{"formula": "cubic In2O3", "case": "H(i)-O(i), M_tot = 0 μ_B at q = +1, M_tot = 1 μ_B at q = 0, metastable state at q = +1", "xc": "DFT-HSE06", "remark": "one charge is never the lowest (negative U)", "offset ΔQ of the potential energy curve minima for charge states +1 and 0 [amu^½ Å]": 6.88, "ΔR_max between charge states +1 and 0 [angstrom]": 1.17}
{"formula": "diamond cubic Si", "case": "Au(Si)-Ge(Si), M_tot = 3 μ_B at q = 0, M_tot = 2 μ_B at q = -1, metastable state at q = -1", "xc": "DD-r2SCAN", "remark": "the spin is unsure; the pair isn't bound at some charges", "offset ΔQ of the potential energy curve minima for charge states 0 and -1 [amu^½ Å]": 2.37, "ΔR_max between charge states 0 and -1 [angstrom]": 0.12}
{"formula": "monoclinic ZrO2", "case": "Pb(Zr), total spin moment of 1 μB in the -1 charge state and 0 μB in the -2 charge state", "xc": "HISS", "remark": "one charge is never the lowest (negative U)", "offset ΔQ of the potential energy curve minima for charge states -1 and -2 [amu^½ Å]": 1.71, "ΔR_max between charge states -1 and -2 [angstrom]": 0.16}
{"formula": "4H-SiC", "sg": "P63mc", "case": "vanadium (V, which isn't a vacancy) on Si's site next to a vacancy of Si, on the hexagonal site of Si and the quasi-cubic site of Si, net spin 0 μB at charge +1 and 1 μB at charge 0, in a metastable form at charge +1", "xc": "DFT-HSE06", "remark": "the same atoms are lower as another defect; the spin is unsure; may be a broken-symmetry spin state", "offset ΔQ of the potential energy curve minima for charge states +1 and 0 [amu^½ Å]": 0.67, "ΔR_max between charge states +1 and 0 [angstrom]": 0.10}
{"formula": "β-Ga2O3", "sg": "C2/m", "case": "Zr(Ga)-V(Ga), 4-fold O-coordinated Ga site (mean distance 1.84 Å) and 4-fold O-coordinated Ga site (mean distance 1.84 Å), total magnetic moment 1 μB for q = -1 and 0 μB for q = -2, metastable configuration for q = -1", "xc": "HISS", "remark": "it has rearranged away from the named sites; one charge is never the lowest (negative U)", "offset ΔQ of the potential energy curve minima for charge states -1 and -2 [amu^½ Å]": 2.75, "ΔR_max between charge states -1 and -2 [angstrom]": 0.15}
{"formula": "θ-Al2O3", "sg": "C2/m", "case": "N(O), 3-fold Al-coordinated O site, mean distance 1.83 Å, total magnetic moment 0 μB for q = +3 and 1 μB for q = +2", "xc": "DFT-HSE06", "remark": "it has rearranged away from the named sites; the same atoms are lower as another defect", "offset ΔQ of the potential energy curve minima for charge states +3 and +2 [amu^½ Å]": 4.65, "ΔR_max between charge states +3 and +2 [angstrom]": 0.68}
{"formula": "wurtzite AlN", "sg": "P63mc", "case": "Na on Al's site, net spin 1 μB at charge -1 and 0 μB at charge -2", "xc": "DFT-r2SCAN", "offset ΔQ of the potential energy curve minima for charge states -1 and -2 [amu^½ Å]": 0.95, "ΔR_max between charge states -1 and -2 [angstrom]": 0.09}
{"formula": "α-GaN", "case": "Ta(i), M_tot = 1 μ_B at q = +4, M_tot = 0 μ_B at q = +3, metastable state at q = +4", "xc": "DD-r2SCAN", "remark": "the same atoms are lower as another defect; an unsure charge correction", "offset ΔQ of the potential energy curve minima for charge states +4 and +3 [amu^½ Å]": 2.65, "ΔR_max between charge states +4 and +3 [angstrom]": 0.15}
{"formula": "rutile GeO2", "case": "Fe(Ge), M_tot = 2 μ_B at q = 0, M_tot = 3 μ_B at q = -1, metastable state at q = -1", "xc": "DD-r2SCAN", "remark": "a lower electronic state was found", "offset ΔQ of the potential energy curve minima for charge states 0 and -1 [amu^½ Å]": 1.28, "ΔR_max between charge states 0 and -1 [angstrom]": 0.14}
{"formula": "monoclinic HfO2", "case": "Fe(i), total spin moment of 3 μB in the +3 charge state and 4 μB in the +2 charge state", "xc": "HISS", "offset ΔQ of the potential energy curve minima for charge states +3 and +2 [amu^½ Å]": 2.11, "ΔR_max between charge states +3 and +2 [angstrom]": 0.14}
{"formula": "hexagonal La2O3", "sg": "P-3m1", "case": "C on La's site, net spin 1 μB at charge 0 and 0 μB at charge -1, in a metastable form at charge 0", "xc": "DFT-HSE06", "remark": "it has rearranged away from the named sites; one charge is never the lowest (negative U)", "offset ΔQ of the potential energy curve minima for charge states 0 and -1 [amu^½ Å]": 5.91, "ΔR_max between charge states 0 and -1 [angstrom]": 0.89}
{"formula": "germanium vacancy close to the Ge(001)/HfO2 interface", "case": "on the Ge side, 1.8 Å from interface 1 (HfO2 on the top (001) face of Ge), site with 4 Ge nearest neighbors", "xc": "DFT-HSE06", "remark": "one site in one model; one charge is only metastable; the defect moves or rebonds away from this site; includes a wider rearrangement of the stack; not converged with the cell's size; this method missed its lab check; includes rebonding", "total mass-weighted displacement, +2/-2 [amu^½ Å]": 32.2}